{"formula": "(110)-oriented chalcopyrite LiInSe₂ surface", "xc": "r²SCAN", "remark": "on (110), nearest to In and Se", "barrier to splitting adsorbed H2 in r2SCAN [eV]": 1.18, "energy of H2's fragments side by side in r2SCAN [eV]": 0.04}
{"formula": "(11-20)-oriented CuPt-ordered Ga₀.₅Al₀.₅As surface", "xc": "r²SCAN", "remark": "on (11−20), next to Al and As", "barrier to splitting adsorbed H2 in r2SCAN [eV]": 0.81, "barrier to splitting gaseous H2 in r2SCAN [eV]": 0.75, "energy of H2's fragments side by side in r2SCAN [eV]": -0.24, "transition-state energy for splitting H2 in r2SCAN [eV]": 0.75}